Computed values

At the DD-RSH-CAM with spin-orbit coupling level, BaO2Sr (R-3m) shows a theoretical DD-RSH-CAM direct–fundamental gap difference E_g,dir − E_g of 0.00 eV. At the DD-RSH-CAM with spin-orbit coupling level, Al4As5Ga (I-4) shows a theoretical DD-RSH-CAM direct–fundamental gap difference E_g,dir − E_g of 0.57 eV. At the DD-RSH-CAM level, Ca5Mg4N6 (C2/m) shows a theoretical DD-RSH-CAM direct–fundamental gap difference E_g,dir − E_g of 0.00 eV. At the DD-RSH-CAM level, AlC2NSi2 (P3m1) shows a theoretical DD-RSH-CAM direct–fundamental gap difference E_g,dir − E_g of 1.61 eV.